Calculated properties

reaction Rh(MeCp)(chd)* → Rh(cyclo[CH2CHCHCHCHCH])(MeCp)* + H* on Rh(111) precovered with 7.6 CO per nm², 1.57 nm² cell, chd: 1,3-cyclohexadiene
functional: harmonic transition-state theory on optB88-vdW//rev-vdW-DF2
remark: the same calculation in rev-vdW-DF2 missed its lab check on clean surfaces' barriers; the barrier may be too high, as the path starts above the reactants' lowest state; may be too fast, as any rise to the separated fragments isn't counted
base-10 logarithm of the forward reaction rate constant in s⁻¹ at 200 °C: 6.3
base-10 logarithm of the forward reaction rate constant in s⁻¹ at 300 °C: 7.5
base-10 logarithm of the forward reaction rate constant in s⁻¹ at 400 °C: 8.4

AlN (aluminum nitride), platinum on the aluminum site, charge 0, spin 3/2, about C3v symmetry, nucleus: N with 3 Al at 1.87 Å and 1 Pt at 2.10 Å, 2.1 Å from the atom with the most spin
functional: HSE
nitrogen-14 hyperfine interaction tensor eigenvalue closest to zero: 4.11 MHz
nitrogen-14 hyperfine interaction tensor eigenvalue with the middle absolute value: 4.11 MHz
largest-magnitude principal value of the ¹⁴N hyperfine tensor: 12.8 MHz
core-polarization contribution to the ¹⁴N isotropic hyperfine coupling constant: -4.15 MHz

monoclinic HfO2(001) after fluorination, with 7.6 F atoms/nm² in bridge sites, F atom (in F5Mo; bonded to Mo, and to Hf of the surface) of reacted MoF6 (split into F5Mo (on Hf and O) and F (on Hf)), areal coverage of 0.95 per square nanometer
functional: r2SCAN ΔSCF on r2SCAN+rVV10 geometries
remark: its lab check passed, but had no case like this; one of several forms of this termination; the surface is metastable, as it has a lower form; other products may be lower
binding energy Eb of the fluorine 1s level with respect to the vacuum level of the surface without adsorbates (calibrated to one measured line): 691.72 eV

Nb3Al (triniobium aluminide) in Pm-3n, suspended 0.77 nm diameter [111]-oriented nanowire, 24 atoms per unit cell, composition Al6Nb18
functional: r²SCAN
remark: this method missed its lab check on elements' work functions; magnetic here, unlike the bulk, perhaps spuriously
work function: 3.49 eV

NiSi in Pnma, Rh on Si's site, rich limits set by the pure elements or spontaneous vacancies, ignoring other compounds
functional: PBEsol on r2SCAN geometries
remark: not checked against measurements; may not be converged with the cell's size
solution energy of Rh under Ni-rich conditions, relative to bulk Rh: 0.69 eV
solution energy of Rh under Si-rich conditions, relative to bulk Rh: 1.87 eV

alpha-alumina in R-3c, fluorine on the oxygen site complexed with hydrogen in an interstitial position, net spin moment: 0 μB for charge +2, 1 μB for charge +1, metastable defect configuration for charge +2
functional: r²SCAN
remark: one charge is never the lowest (negative U); the pair isn't bound at some charges; one vibration describes it poorly; from an extrapolated curve; such values missed their lab check
Huang–Rhys S of the final charge state +1 after a vertical transition at the geometry of charge state +2: 60

Mo (molybdenum) in Im-3m, interstitial O paired with Ni substituting for Mo, 108-site supercell, pair distance 1.95 Å, no shared host neighbors, O coordinated to 5 Mo
functional: r²SCAN
change in relaxation volume upon pair formation: -2.4 Å3
maximum host-atom displacement: 0.26 Å
partial charge on nickel from Bader analysis: -0.30 e
d_min(Ni-Mo): 2.49 Å
displacement of Ni from the ideal lattice site: 0.53 Å
partial charge on oxygen from Bader analysis: -1.24 e

clean (110) surface of GaSb, reaction GaCl3(g) → GaCl2* + Cl* (dissociative adsorption; GaCl2 goes to the Sb atom and Cl to the Ga atom) at two bonded surface atoms (bare Ga and bare Sb), cell cross-section 1.58 nm² parallel to the surface
functional: rev-vdW-DF2//r2SCAN+rVV10
remark: r2SCAN+rVV10 missed its lab check on barriers
barrier height referenced to the adsorbed state: 0.78 eV
apparent barrier referenced to separated reactants: -1.10 eV
reverse activation barrier Ea(rev): 0.47 eV

unmodified ZrO2(-111) in the monoclinic phase, ordered monolayer of the carboxylic acid C7H5F9O2 (R-COOH → RCOO* + H*, R = 1H,1H,2H,2H-perfluorohexyl, H* on a surface anion), molecules packed at 3.38 per nm², 3 to a cell
functional: rev-vdW-DF2
remark: this kind of calculation missed its lab check; such changes were mostly too negative
change in work function after coating, taken as the vacuum-level step with band bending neglected: 0.15 eV

C2H4 on Hf/N-terminated HfN(100)
functional: RPBE//rev-vdW-DF2
remark: the same calculation in rev-vdW-DF2 missed its lab check
energy of adsorption (negative = exothermic): -0.53 eV
reaction energy of formation from gaseous CH4 and gaseous H2: 1.89 eV

reaction in which HO2⁻ in water oxidizes the silicon–silicon bond of the Si model cluster SiH2(SiH3)-SiH3, no further explicit waters, etchant at 1 mol/L, an alternative to the lowest path found, multistep oxidation
functional: PBE0-D3(BJ)/SMD//B3LYP-D4
remark: this method missed its lab check; rough, as a constrained structure stands in for a saddle; with so few waters the barrier may be far off
Gibbs free energy barrier at 25 °C (largest rise from the reactants or any preceding minimum): 31.1 kJ mol⁻¹

the aqueous conversion of [Y(NO3)(OH)(H2O)5]⁺ (distorted dodecahedral, singlet, ligand bound by 2 O) to [Y(NO3)(OH)(H2O)6]⁺ (dodecahedral, singlet, ligand bound by 1 O), balanced by liquid water; ligand, in any protonation state: nitrate
functional: ωB97M-V/SMD//B3LYP-D4 with no outer waters
remark: not checked against measurements
standard ΔG at 25 °C: 12.2 kJ mol⁻¹

zircon-type ZrSiO4, fluorine on the oxygen site complexed with a missing oxygen atom, charge -2, spin 1/2, about Cs symmetry, nucleus: Zr with 6 O at 2.11 to 2.33 Å and 1 F at 2.26 Å, 3.38 Å from the atom with the most spin
functional: r2SCAN on HSE06 geometries
remark: not checked against measurements
quadrupolar coupling constant of ⁹¹Zr: -28.8 MHz

reaction IrCp(CO)2* → Ir(cyclo[CCHCHCHCH])(CO)2* + H* on Ir(211)
functional: harmonic transition-state theory on optB88-vdW//rev-vdW-DF2
remark: the same calculation in rev-vdW-DF2 missed its lab check on barriers; an adsorbate's ring lies on the surface, and has nearly left its metal; it probably has a faster way to split
log10 of the reverse rate coefficient in s⁻¹ per surface site at 300 °C, for unit coverages of the reacting species: 1.7

reaction in which ClO⁻ in water oxidizes the silicon–silicon bond of the Si model cluster SiF3-SiH3, 3 additional explicit water molecules, 1 M etchant, stepwise oxidation
functional: ωB97M-V/SMD//B3LYP-D4
remark: this method missed its lab check; only the oxidant's O transfer was searched, and its Cl transfer may be much faster
gas-phase electronic energy component of the Gibbs free energy of activation at 25 °C: 124.8 kJ mol⁻¹
implicit solvation contribution to the free energy barrier at 25 °C: -59.2 kJ mol⁻¹
contribution of the zero-point energy change to the free energy of activation at 25 °C: -11.4 kJ mol⁻¹
thermal enthalpy component of the free energy barrier at 25 °C: -3.1 kJ mol⁻¹
entropy correction (-TΔS) to the Gibbs activation energy at 25 °C: 9.2 kJ mol⁻¹

interstitial O in amorphous InGaZnO4 of low density (4.75 g/cm³), mean over sites
functional: HSE06 + transition-state theory with r2SCAN prefactors
remark: a learned potential made the glass; not checked against measurements; a lower hop is often missed
log₁₀ of the minimum-barrier hop rate (per s) of the spare O²⁻ ion, charge -2, at 100 °C: 3.0
log₁₀ of the minimum-barrier hop rate (per s) of the spare O²⁻ ion, charge -2, at 250 °C: 5.9
log₁₀ of the minimum-barrier hop rate (per s) of the spare O²⁻ ion, charge -2, at 400 °C: 7.5